Calculations on the (11-20) face of Sr3SSe2 in P-3m1 (6.5 Å film) with r²SCAN yield an ionization potential of 3.9 eV.

Calculations on the (10-11) face of Li2CaAg2P2 in R-3m (10.9 Å film) with AM05 yield an ionization potential of 3.3 eV.

Calculations on the (110) face of titanium monosulfide in I41md (11.3 Å film) with WC yield an ionization potential of 3.0 eV.

With GGA-PBEsol, we obtain for Cr substituting for W in a sheet of WMo2S6 (1 in 4) an ionization potential of 5.9 eV.

With HSE, we obtain for the (100) face of cesium uranate in I4/mmm (4.4 Å film) an ionization potential of 4.5 eV.

With GGA-PBEsol, we obtain for neutral magnesium on the selenium site (MgSe) in a sheet of CaMgP2Se6 (30-atom cell) (remark: doubtful) an ionization potential of 5.6 eV.

Calculations on the (010) face of Cd2ZnS2Te in Imm2 (8.4 Å film) with HSE yield an ionization potential of 5.6 eV.

Calculations on the (101) face of Cd2GeSe4 in I-42m (10.5 Å film) with r²SCAN yield an ionization potential of 6.1 eV.

With r²SCAN+D4, we obtain for the (100) face of Na4InBr5 in I4/m (14.4 Å film) an ionization potential of 4.1 eV.

With rVV10, we obtain for an isolated sheet of lutetium oxybromide in R-3m (2 layers) an ionization potential of 7.1 eV.

Calculations on the (101) face of Fr2PoCl4Br2 in I4/mmm (12.4 Å film) with MS1 yield an ionization potential of 6.4 eV.

With r²SCAN, we obtain for the (001) face of KGaH2 in Cmcm (13.5 Å film) an ionization potential of 2.8 eV.

Calculations on a (11-20)-cut slab of MgSn2As2 (about 8 Å thick (on the ordered crystal's own axes), with Pb for the outermost Sn) with BEEF-vdW yield an ionization potential of 4.6 eV.

Calculations on the (010) face of ScIn3S6 in P21/m (3.8 Å film) with HSE yield an ionization potential of 7.1 eV.

Calculations on the (100) face of Cd4HgS4Se in Imm2 (8.3 Å film) with optB88-vdW yield an ionization potential of 5.9 eV.

Calculations on the (001) face of CaMnF6 in Fm-3m (12.1 Å film) with PBEsol+U yield an ionization potential of 8.5 eV.

With HSE12, we obtain for the (101) face of rubidium calcium chloride in P4/mbm (4.4 Å film) an ionization potential of 8.1 eV.

Calculations on the (100) surface of NaMg2InSe4 in I-42m (12.5 Å film) with r²SCAN yield an ionization potential of 5.7 eV.

With r²SCAN, we obtain for the (010) face of HgZn2SSe2 in Cm (4.0 Å film) an ionization potential of 6.0 eV.

Calculations on the (100) face of Sr2CoTcO6 in I4/m (10.9 Å film) with r²SCAN (remark: not the ground state) yield an ionization potential of 4.7 eV.

Calculations on the (11-20) surface of wurtzite CdO in P63mc (14.5 Å film) with HISS yield an ionization potential of 6.9 eV.

With r²SCAN+D3(BJ), we obtain for an isolated sheet of SrBi2O4 in R-3m (1 layer) an ionization potential of 4.7 eV.

Calculations on tungsten replacing molybdenum (WMo) (site 2 of 4) in a sheet of TiMo4S8Se2 (1 in 8) with GGA-PBEsol (remark: doubtful) yield an ionization potential of 5.7 eV.

Calculations on the (100) surface of Ga4AlPSb4 in Imm2 (6.4 Å film) with HSE yield an ionization potential of 4.9 eV.